Computed values

When the (201) surface of TbCoGe (space group Pnma) is calculated with r2SCAN, the surface energy per unit area is 1.46 J/m2.